compound	symmetry	theory	remark	result
tetragonal Ga2PdYZn	I-4m2	r²SCAN	-	interband ε2 at 0.5 eV 62; interband ε2 at 0.75 eV 34; interband ε2 at 1 eV 29; interband ε2 at 1.25 eV 20; interband ε2 at 1.5 eV 13; interband ε2 at 2 eV 7.5
triclinic C20H11ClN2O2	P-1	r²SCAN+rVV10	-	hole effective mass at 3° from the b axis 1.9 m₀; hole effective mass at 23° from the normal to the bc plane 14 m₀; hole effective mass along a direction 16° from [10−1] 22 m₀
BaLaAsO	Pmc21	r²SCAN+rVV10	-	abs(CQ) for La 130 MHz; highest ν_NQR(La) 27.7 MHz; electric field gradient Vzz at As 3.49 ×10²¹ V/m²; asymmetry parameter of the electric field gradient at As 0.04; abs(CQ) for As 26.3 MHz; highest ν_NQR(As) 13.1 MHz
orthorhombic AsMgMnO5	P2_12_12_1	HSE06	-	calculated bandgap 2.8 eV
La3Au4Al2	C2/m	r²SCAN	-	real part of the dielectric constant at a wavelength of 633 nm -6.3; imaginary part of the dielectric function at 633 nm 15
Bi2FePd3O8	P-1	r²SCAN+U	-	calculated band gap including spin-orbit coupling 0.00 eV
tetragonal Ni4SiZn3	P4/mmm	r²SCAN	-	DOS at EF 0.36 per eV per atom
monoclinic ErNa2PrTe4	P2/m	r²SCAN+rVV10 shifted to the HSE06 gap	4f levels left out	calculated absorption onset energy minus bandgap 0.83 eV; energy at which direct absorption first reaches 10 per micrometre 2.80 eV; direct absorption coefficient at 589 nm 0.30 per μm; ideal solar cell efficiency η (thickness L = 0.5 μm, direct absorption) 12.1 %
rhombohedral Bi2FeO6Y	R3	HSE06	-	calculated bandgap 3.6 eV
hexagonal As3NiSr2Zn2	P6_3/mmc	r²SCAN	-	transport spin polarization Pt -11 %
Nb3WRe	Cmcm	r²SCAN	-	unscreened intraband plasma energy 6.17 eV; lowest principal unscreened plasma frequency 4.97 eV; lowest plasmon energy 14.20 eV; LSPR quality factor −ε′/ε″ (λ = 633 nm) 0.09; solar absorptance αs (opaque) 35 %; visible light transmittance of a 10 nm film 16 %
triclinic AlCu7Zn4	P-1	r²SCAN	-	ωp 7.45 eV; √⟨v_F²⟩ 10.1 ×10⁵ m/s; electrical resistivity times electron MFP 9.51 ×10⁻¹⁶ Ω m²; ħω_p,min 6.94 eV; plasma frequency along the direction where it is highest 8.09 eV; ρ0λ along the best axis 8.51 ×10⁻¹⁶ Ω m²
monoclinic N6O24Ti17	C2	r²SCAN+U	-	pressure derivative of the band gap -14.2 meV/GPa; calculated V(dE_g/dV) 2.52 eV; B 177 GPa
orthorhombic CeO4Sr2	Pbam	r²SCAN	-	44 component of the elastic stiffness tensor in Voigt notation 62.5 GPa; 55 component of the elastic stiffness tensor in Voigt notation 36.7 GPa; 66 component of the elastic stiffness tensor in Voigt notation 50.7 GPa
orthorhombic AlBa2Ge2Li	Ibam	r²SCAN	-	occupation n_5p per Ba atom 5.9; mean energy of the filled barium 5p states measured from the Fermi level -14.22 eV; occupation n_3p per Al atom 2.1; mean energy of the filled aluminum 3p states measured from the Fermi level -4.19 eV; occupation n_4s per Ge atom 1.5; mean energy of the filled germanium 4s states measured from the Fermi level -7.99 eV
rhombohedral ClK7O12	R-3	r²SCAN	-	electron effective mass m* 14.00 m₀